{"compound": "MnZnO2", "space_group": "Pmc21", "system": "-3% biaxial strain in the (001) plane", "method": "PBE", "volume per atom [Å³ per atom]": 13}
{"compound": "TiWO5", "space_group": "Pmc2_1", "method": "PBEsol", "volume per atom [Å³ per atom]": 16}